Simulation summary

zinc-blende ScN (F-43m) was studied in GW (G0W0@PBEsol), where its theoretical band gap equals 3.44 eV. Measurements on ScN (Fm-3m) find a band gap of 0.9 eV. Within DFT-r2SCAN, the PtPdSi2(001) surface (P2_1/m, #11) (18.2 Å slab) (remark: doubtful: it includes the strain energy of another functional's geometry) is found to have a surface energy of 1.70 J/m². BaSrCa2Ti4O12 (I4/mmm, #139) was studied in DFT-PBE, where its volume equals 12.1 Å³ per atom. the HfZr4Se10(10-11) surface (R-3m, #166) (8.5 Å slab) was studied in r2SCAN+SOC (remark: doubtful: it includes the strain energy of another functional's geometry), where its surface energy equals -0.03 J/m². Within DFT (LDA), the Pt2Mo-type VNi2(100) surface (3.7 Å slab) is found to have a theoretical band gap of 0.00 eV. Within HSE06@PBE, the (110) surface of MgHfN2 (I-42d) (3.4 Å film) is found to have an electron affinity of 2.40 eV. the YScInN3(11-20) surface (P3m1, #156) (8.4 Å slab) was studied in DFT-PBE, where its surface energy equals 1.96 J/m². Sn2S3Te (P3m1) was studied in PBE+D3, where its density of states within about 0.4 eV of the Fermi level equals 0.258 states/eV per atom. the TaSiC2(11-20) surface (R3m, #160) (9.6 Å slab) was studied in DFT-PBEsol, where its work function equals 4.08 eV. Within PBEsol+D3, a neutral V_Ge center in GeSiO4 (Cmmm, #65) (in-plane biaxial strain of +2%, (001)-oriented ({001} in the tetragonal setting), supercell size 24 atoms) (remark: doubtful: the moment doesn't fit the electron count, so bands are partly filled on this k-mesh) is found to have a net spin moment of the cell of 3.167 μB and a largest spin moment on one atom of 0.569 μB. Within DFT-PBE, Ag3CuI4 (P-43m, #215) is found to have a highest zone-centre vibration of the computed cell of 117.9 cm⁻¹. Within PET-MAD-S 1.6 (machine-learned potential), Pd2PtCo3O6 (C2/m, #12) is found to have a volume of 10.2 Å³ per atom.